1. W₂N (space group I4₁/amd), freestanding [100]-oriented nanowire, 0.8 nm in diameter,, 18-atom W₁₂N₆ repeat unit, axial transport at 300 K: PBEsol on rescaled r2SCAN geometries (remark: not checked against measurements; partly reconstructed from the ideal cut) conductance in the ballistic limit 5.35 G₀, G_ballistic/A 0.826 ×10¹⁵ S/m², area-normalized ballistic conductance relative to bulk 0.901, conductivity relative to bulk at the same constant relaxation time 0.565
2. OsSi (space group Pm-3m), free-standing 0.87 nm diameter [111] nanowire, 24 atoms per repeat, as Os12Si12, 300 K, current along the wire: RPBE on rescaled r2SCAN geometries (remark: not checked against measurements) conductance in the ballistic limit 7.39 G₀, G_ballistic/A 0.937 ×10¹⁵ S/m², area-normalized ballistic conductance relative to bulk 1.89, conductivity relative to bulk at the same constant relaxation time 0.688
3. TiSi₂ (space group Cmcm), freestanding [001]-oriented nanowire, 0.78 nm in diameter,, 12-atom Ti₄Si₈ repeat unit, axial transport at 300 K: r2SCAN (remark: not checked against measurements; magnetic here, unlike the bulk, perhaps spuriously) conductance in the ballistic limit 2.86 G₀, G_ballistic/A 0.464 ×10¹⁵ S/m², area-normalized ballistic conductance relative to bulk 1.24, conductivity relative to bulk at the same constant relaxation time 0.818, majority-spin ballistic conductance fraction G_maj/(G_maj + G_min) 64 %
4. Pt₂Al₃ (space group P3̄m1), freestanding [21̄1̄0]-oriented nanowire, 1.18 nm in diameter,, 29-atom Al₁₇Pt₁₂ repeat unit, axial transport at 300 K: r2SCAN (remark: not checked against measurements; partly reconstructed from the ideal cut) ballistic conductance at -0.2 eV relative to the Fermi level 5.75 G₀, ballistic conductance at -0.1 eV relative to the Fermi level 5.98 G₀, ballistic conductance at +0.1 eV relative to the Fermi level 5.63 G₀, ballistic conductance at +0.2 eV relative to the Fermi level 5.32 G₀